Formula  Space group  Case  Method  Remark  Result
ScCr2AlO6  R3  -  r2SCAN+rVV10  -  magnetization M 0.60 μB per atom
Sc6AsN5  P31m  -  DFT-PBEsol  without LO-TO splitting  highest Γ-point phonon frequency 618 cm⁻¹
PbCu3Te2Se2  Fmm2  -  DFT-HSE06  -  E_f -0.21 eV/atom
NaLaNiCuAs2  P-6m2  (0001) biaxial strain, ε = -1.6%  DFT-r2SCAN  -  mean atomic volume 19.9 A^3/atom